Simulation summary

Ga<sub>4</sub>N<sub>2</sub>PAs [Cm], neutral As interstitial (As<sub>i</sub>), 32-atom supercell
functional: r2SCAN+SOC
N(E) within ~0.4 eV of E<sub>F</sub>: 0.154 states/eV per atom

Zr<sub>6</sub>NiGa<sub>2</sub> [P-62m], neutral missing Zr atom (VZr) (14-fold site), 27-atom supercell
functional: r2SCAN+rVV10
N(E) within ~0.4 eV of E<sub>F</sub>: 0.991 states/eV per atom

MnFe3Pt [Fmm2]
functional: DFT-PBEsol
remark: doubtful: the cells may differ in a second way, such as a distortion that only some of them made, so their differences needn't come from the stated change
N(E) within ~0.4 eV of E<sub>F</sub>: 1.063 states/eV per atom
spin polarization P close to the Fermi level: -3.12 %
highest spin moment of any atom: 2.996 Bohr magnetons

Sc<sub>3</sub>AlN<sub>2</sub> [P6<sub>3</sub>/mmc], B substituting for N (BN), 1-in-16 replacement
functional: DFT-HSE06
N(E) within ~0.4 eV of E<sub>F</sub>: 0.259 states/eV per atom

AuCu<sub>5</sub>Sn<sub>4</sub> [P1], neutral missing Cu atom (VCu) (next to 4 Cu and 6 Sn), 30-atom supercell
functional: DFT-PBEsol
N(E) within ~0.4 eV of E<sub>F</sub>: 0.334 states/eV per atom

Nb<sub>10</sub>Si<sub>6</sub>C [P-31m], neutral missing Nb atom (VNb) (site 2 of 3), 34-atom supercell
functional: DFT-HSE06
N(E) within ~0.4 eV of E<sub>F</sub>: 0.359 states/eV per atom

HfNi<sub>2</sub>Si<sub>2</sub> [I4/mmm]
functional: vdW-DF3-opt2
N(E) within ~0.4 eV of E<sub>F</sub>: 0.546 states/eV per atom

Bi4SeS2 [R-3m], neutral S-on-Se antisite, 28-atom cell
functional: r2SCAN+D3(BJ)
N(E) within ~0.4 eV of E<sub>F</sub>: 0.176 states/eV per atom

Sc<sub>7</sub>As<sub>2</sub>Te<sub>2</sub> [Imm2]
functional: DFT-r2SCAN
remark: doubtful: the average over energy may be far from the value at the Fermi level itself, and can even change the other way
N(E) within ~0.4 eV of E<sub>F</sub>: 0.864 states/eV per atom

ZrNi<sub>2</sub>Si<sub>2</sub> [I4/mmm], Ti substituting for Zr (TiZr), 1-in-5 replacement
functional: DFT-r2SCAN
N(E) within ~0.4 eV of E<sub>F</sub>: 0.607 states/eV per atom

MgHfZn<sub>11</sub> [P-1]
functional: DFT-PBEsol
N(E) within ~0.4 eV of E<sub>F</sub>: 0.226 states/eV per atom

YScPt<sub>4</sub>Al<sub>2</sub> [P-6m2], neutral missing Pt atom (VPt) (next to 3 Al, 4 Pt, 3 Sc and 1 Y), 32-atom supercell
functional: SG4
N(E) within ~0.4 eV of E<sub>F</sub>: 0.519 states/eV per atom

W<sub>2</sub>Al<sub>5</sub> [P4/mbm], neutral missing Al atom (VAl) (site 2 of 2), 42-atom supercell
functional: mBEEF
remark: doubtful: a label or description may not fit the structure that was computed
N(E) within ~0.4 eV of E<sub>F</sub>: 0.453 states/eV per atom

HfCoGe [P-62c], neutral antisite Co on the Hf sublattice (CoHf), 36-atom supercell
functional: DFT-PBEsol
N(E) within ~0.4 eV of E<sub>F</sub>: 0.544 states/eV per atom
spin polarization P close to the Fermi level: -3.72 %
total spin moment m<sub>s</sub> of the cell: 1.511 Bohr magnetons
highest spin moment of any atom: 1.316 Bohr magnetons

Co<sub>2</sub>AlGe [P4/mmm]
functional: DFT (LDA)
N(E) within ~0.4 eV of E<sub>F</sub>: 0.541 states/eV per atom

Sc2AsO [R-3m], Cl substituting for O, 25% Cl
functional: HISS
N(E) within ~0.4 eV of E<sub>F</sub>: 0.296 states/eV per atom

MgNi<sub>4</sub>Ga<sub>3</sub> [R-3m], Si substituting for Ga (SiGa) (8-fold site), 1-in-12 replacement
functional: DFT-HSE06
N(E) within ~0.4 eV of E<sub>F</sub>: 0.293 states/eV per atom

Ta<sub>4</sub>MoS<sub>3</sub>Se<sub>7</sub> [Cm], N substituting for S (NS) (site 1 of 3), 1-in-9 replacement
functional: HSE06+D3(BJ)
remark: doubtful: the cells may differ in a second way, such as a distortion that only some of them made, so their differences needn't come from the stated change
N(E) within ~0.4 eV of E<sub>F</sub>: 0.356 states/eV per atom

Nb4NiInC2 [P-6m2], Co substituting for Ni, 1 in 4
functional: DFT-r2SCAN
N(E) within ~0.4 eV of E<sub>F</sub>: 0.488 states/eV per atom

TaNb<sub>3</sub>As<sub>4</sub>Se<sub>4</sub> [C2]
functional: DFT-PBEsol
N(E) within ~0.4 eV of E<sub>F</sub>: 0.641 states/eV per atom
maximum zone-centre phonon frequency ω<sub>max</sub> of the modelled cell: 286.6 1/cm

BaSrGe<sub>2</sub> [Pmc2<sub>1</sub>], neutral missing Sr atom (VSr), 32-atom supercell
functional: N12
N(E) within ~0.4 eV of E<sub>F</sub>: 0.490 states/eV per atom

Y5Rh2Au [Fmmm], In substituting for Au, 1 in 4
functional: MGGAC
N(E) within ~0.4 eV of E<sub>F</sub>: 0.835 states/eV per atom

fcc Au, substitutional Ag (AgAu), doped with 12.5% silver
functional: WC
N(E) within ~0.4 eV of E<sub>F</sub>: 0.314 states/eV per atom

Sc<sub>3</sub>Pd<sub>4</sub>Ag [R-3m], La substituting for Sc (LaSc) (8-fold site), 1-in-12 replacement
functional: r2SCAN+SOC
N(E) within ~0.4 eV of E<sub>F</sub>: 0.554 states/eV per atom